Task: estimate the r2SCAN meta-GGA result for a (11-4)-oriented surface of monoclinic ScHf₆N [C2/c, No. 15].
Answer: surface energy γ 1.97 J m⁻²

Task: estimate the r2SCAN meta-GGA result for the neutral C vacancy (V(C)) in Mo₂AlC MAX phase [P6₃/mmc, No. 194] (C-rich).
Answer: E_f 0.17 eV

Q: What does the Bethe-Salpeter equation (on r2SCAN's bands) give for tetragonal Zr₂TiO₆ [P4₂/mnm, No. 136]?
A: The Bethe-Salpeter binding energy Eb of the first singlet exciton is 0.601 eV, the first bright exciton energy above S1 is 334 meV and the ΔEST is 120.5 meV.

Task: estimate the r2SCAN+U result for orthorhombic BaYb₂CoO₅ [Pnma, No. 62] (remark: the magnetic order is undecided).
Answer: net magnetization 0.33 μB/atom